Calculated properties

compound; space group; system; method; remark; result; measured
TaAgAl; Imma; -; DFT (PBEsol); -; energy of formation 0.0 eV/atom; -
rhombohedral CdSb2PbO6; R3; -; SevenNet-l3i5 (machine-learned potential); -; lowest optical phonon at the zone centre (negative if imaginary) 59.31 cm⁻¹; -
tetragonal VPt; P4/mmm; +2% uniaxial strain along [001], other dimensions held; r2SCAN meta-GGA; -; "mean distance to the nearest neighbour 2.684 Å; shortest distance from Pt to its first shell of neighbours 2.684 Å; longest distance from Pt to its first shell of neighbours 2.744 Å"; -
orthorhombic B4Se4ClF3; Amm2; -; rVV10; -; "hole mass (harmonic mean over directions) 0.764 m_e; highest zone-centre vibration of the computed cell 1292 cm⁻¹; energy of mixing from BSeF and BSeCl in the Amm2 structure 6.178 meV/atom"; -
Ca3VN3; Cmcm; -; PET-OMat-S (machine-learned potential); -; "mean lattice thermal conductivity at 300 K 7.622 W/(m K); mean lattice thermal conductivity at 300 K with a single isotope of each element 7.696 W/(m K)"; -
TiTaGaC; P-3m1; +1.5% biaxial strain in the (0001) plane; r2SCAN meta-GGA; -; "density of states within about 0.2 eV of the Fermi level 0.302 states/eV per atom; energy relative to the unstrained cell 6.998 meV/atom; mean in-plane stress, positive in tension 5.233 GPa"; -
monoclinic LaScGe2O7; C2; -; HSE06+BSE; -; refractive index at 589 nm with excitons 1.964; -
monoclinic K3MgCoBiO6; C2; -; DFT (PBEsol); -; "density of states within about 0.4 eV of the Fermi level 0.314 states/eV per atom; spin polarisation near the Fermi level -58.02 %; highest zone-centre vibration of the computed cell 487.9 cm⁻¹; largest spin moment on one atom 2.639 μB; energy of mixing from K3Mg2BiO6 and K3Co2BiO6 in the C2/m structure -1.929 meV/atom"; -
monoclinic InPS3; C2/m; -; TASK; doubtful; hole mass (harmonic mean over directions) 0.673 m_e; -
tetragonal MgZn4Se2Te3; I-4m2; -; SevenNet-0 (machine-learned potential); -; lowest optical phonon at the zone centre (negative if imaginary) 40.21 cm⁻¹; -
rhombohedral SnGe2C; R3m; -2% biaxial strain in the (0001) plane; r2SCAN meta-GGA; -; "lattice constant a 3.705 Å; lattice constant c 18.89 Å; density 6.121 g/cm³; mean distance to the nearest neighbour 2.147 Å; shortest distance from Ge to its first shell of neighbours 1.995 Å; longest distance from Ge to its first shell of neighbours 2.634 Å"; -
rhombohedral In2CoNiSb2; R3m; -0.5% biaxial strain in the (10-10) plane; PET-OMat-S (machine-learned potential); -; volume 20 Å³/atom; -
trigonal InAl3P3Bi; P3m1; at 3 GPa; r2SCAN meta-GGA; -; change in volume -3.953 %; -
monoclinic Rh4Co; C2/m; -; v2-sregTM; -; net moment 0.4 μB/atom; -
rhombohedral MgSi2; R-3m; on the lattice of MgGe2; DFT (PBEsol); -; phonon-limited resistivity at 300 K 30 μΩ cm; -
tetragonal Au4Zn; I4/mmm; -; r2SCAN meta-GGA; -; calculated band gap 0.0 eV; -
tetragonal SrIr2As2; I4/mmm; -; DFT (PBEsol); -; "elastic constant C33 110.2 GPa; elastic constant C44 4.70 GPa; Poisson's ratio (Hill average) 0.382"; -
ZnO; P3m1; -; M08-HX; -; calculated band gap 5.9 eV; ZnO (P63mc): band gap 3.2 eV (300 K)
tetragonal MgGa2SiSb4; I-42m; -; DFT (PBEsol); doubtful: the gap is so narrow that the bands may be inverted; hole mass (harmonic mean over directions) 0.059 m_e; -
SrSnSeO6; P312; -; SevenNet-0+D3(BJ) (machine-learned potential); -; energy of formation -1.7 eV/atom; -
tetragonal Ru2Ni3Ag; P4/mmm; -; r2SCAN meta-GGA; -; volume 13 Å³/atom; -
tetragonal Fe2Pd3Cu; P4/mmm; -; r2SCAN+rVV10; -; net moment 1.2 μB/atom; -
MoWS6; P4cc; -; DFT-LDA; doubtful: it includes the strain energy of another functional's geometry; energy of mixing from WS3 and MoS3 in the P4/ncc structure -0.333 meV/atom; -
trigonal Ba2SrS3; P-3m1; -; r2SCAN meta-GGA; -; energy of formation -2.4 eV/atom; -